DFT results

r²SCAN+rVV10 gives AmCs$_6$S$_4$ [P6$_3$mc] a ΔH$_f$ of -1.44 eV per atom.
r2SCAN predicts that Ag$_2$InSn$_2$ [P$\bar{1}$] has a ΔH$_f$ of 0.09 eV per atom.